Computed values

Q: What does HSE12 give for a (11-20) slab of KO2Sc (P63/mmc) (6.4-Å-thick slab) (remark: doubtful: it includes the strain energy of another functional's geometry)?
A: The specific surface energy is 0.95 J m⁻².

Q: What does DFT (r2SCAN) give for a (10-10) slab of NbW2 (P-3m1) (7.8-Å-thick slab)?
A: The specific surface energy is 3.55 J m⁻².

Q: What does DFT (r2SCAN) give for the (10-11) surface of AlB2-type TaB2 (P6/mmm) (16.6 Å film)?
A: The specific surface energy is 1.51 J m⁻².

Task: estimate the DFT (r2SCAN) result for the (100) surface of RuZn3 (I4/mmm) (3.7 Å film).
Answer: specific surface energy 1.64 J m⁻²

Q: What does PET-OMat-S (machine-learned potential) give for a (11-20) slab of F6SrVZn (P312) (8.1-Å-thick slab)?
A: The specific surface energy is 0.58 J m⁻².

Q: What does DFT (r2SCAN) give for a (001) slab of Ag4O5Te (I4/m) (3.9-Å-thick slab)?
A: The specific surface energy is 0.65 J m⁻².

Q: What does MACE-MPA-0 (machine-learned potential) give for a (100) slab of Au2Pd6Pt (C2/m) (4.2-Å-thick slab)?
A: The specific surface energy is 1.40 J m⁻².

Task: estimate the DFT-PBEsol result for a (110) slab of Ag5Mg4Zr (P4/mmm) (8.9-Å-thick slab).
Answer: specific surface energy 1.12 J m⁻²

Q: What does hybrid DFT (HSE06) give for a (10-10) slab of CuIn3La3Pd2 (P-62m) (19.7-Å-thick slab) (remark: doubtful: it includes the strain energy of another functional's geometry)?
A: The specific surface energy is 1.13 J m⁻².

Q: What does PET-MAD-S 1.6 (machine-learned potential) give for a (100) slab of AuBr4Cl2CuRb2 (I4/mmm) (7.4-Å-thick slab)?
A: The specific surface energy is 0.17 J m⁻².

Q: What does DFT-PBEsol give for a (110) slab of In4MgSr5 (P4/mmm) (11.4-Å-thick slab)?
A: The specific surface energy is 0.58 J m⁻².

Q: What does PET-OMat-S (machine-learned potential) give for a (010) slab of B2Rh2Sr (Fddd) (9.3-Å-thick slab)?
A: The specific surface energy is 1.30 J m⁻².

Q: What does HSE12s give for a (010) slab of FeGeMn (Pmmn) (5.7-Å-thick slab) (remark: doubtful: it includes the strain energy of another functional's geometry)?
A: The specific surface energy is 0.98 J m⁻².

Q: What does DFT-PBEsol give for a (11-20) slab of Ni4Pt3 (R-3m) (5.3-Å-thick slab)?
A: The specific surface energy is 2.31 J m⁻².

Q: What does SevenNet-l3i5 (machine-learned potential) give for a (10-10) slab of Hf2Si (P-62m) (6.3-Å-thick slab)?
A: The specific surface energy is 1.72 J m⁻².

Q: What does hybrid DFT (HSE06) give for the (11-20) surface of CsAcTe2 (R-3m) (9.7 Å film)?
A: The specific surface energy is 0.41 J m⁻².

Task: estimate the DFT-PBEsol result for a (010) slab of ordered Mg0.5Cd0.5Se (Cm) (8.5-Å-thick slab).
Answer: specific surface energy 0.41 J m⁻²

Q: What does HSE12s give for a (010) slab of I3Tl (Pnma) (12.4-Å-thick slab) (remark: doubtful: it includes the strain energy of another functional's geometry)?
A: The specific surface energy is 0.03 J m⁻².

Q: What does r2SCAN+rVV10 give for the (100) surface of La2YNi2B2N3 (I4/mmm) (3.6 Å film)?
A: The specific surface energy is 1.69 J m⁻².

Task: estimate the DFT (r2SCAN) result for a (110) slab of C3Ti2Zr (I4/mmm) (4.4-Å-thick slab).
Answer: specific surface energy 1.70 J m⁻²

Q: What does DFT-PBEsol give for a (101) slab of Au3Ca2Sr (P4/mmm) (13.8-Å-thick slab)?
A: The specific surface energy is 0.89 J m⁻².

Task: estimate the DFT-PBEsol result for a (11-20) slab of Al3Pd4Ti (R-3m) (8.7-Å-thick slab).
Answer: specific surface energy 1.49 J m⁻²

Q: What does r2SCAN+rVV10 give for a (100) slab of GaNi7P2 (I4/mmm) (3.6-Å-thick slab)?
A: The specific surface energy is 2.14 J m⁻².

Q: What does hybrid DFT (HSE06) give for a (100) slab of Ga2PoSe4 (I4/m) (11.3-Å-thick slab) (remark: doubtful: it includes the strain energy of another functional's geometry)?
A: The specific surface energy is 0.22 J m⁻².

Task: estimate the PET-OMAD-S (machine-learned potential) result for a (001) slab of CuPtSb (Cmce) (6.4-Å-thick slab).
Answer: specific surface energy 1.38 J m⁻²

Q: What does TM give for a (001) slab of AuHfNTi (Cmcm) (8.6-Å-thick slab) (remark: doubtful: it includes the strain energy of another functional's geometry)?
A: The specific surface energy is 2.10 J m⁻².

Q: What does DFT (r2SCAN) give for a (100) slab of CuGe2SrZn (P4/nmm) (4.3-Å-thick slab)?
A: The specific surface energy is 0.83 J m⁻².

Task: estimate the MACE-MPA-0 (machine-learned potential) result for a (11-20) slab of Ag4CuIn (P3m1) (4.4-Å-thick slab).
Answer: specific surface energy 0.67 J m⁻²

Task: estimate the PET-MAD-S 1.6 (machine-learned potential) result for a (11-20) slab of AgCdNaSe2 (P3m1) (6.5-Å-thick slab).
Answer: specific surface energy 0.41 J m⁻²

Q: What does PET-MAD-S 1.6 (machine-learned potential) give for a (110) slab of N5Zr6 (C2/m) (4.6-Å-thick slab)?
A: The specific surface energy is 2.46 J m⁻².

Q: What does PET-MAD-S 1.6 (machine-learned potential) give for a (11-20) slab of CsF6LiZr (P312) (5.5-Å-thick slab)?
A: The specific surface energy is 0.24 J m⁻².

Task: estimate the r2SCAN+rVV10 result for a (100) slab of Co8Pt3 (C2/m) (11.7-Å-thick slab) (remark: doubtful: it includes the strain energy of another functional's geometry).
Answer: specific surface energy 2.79 J m⁻²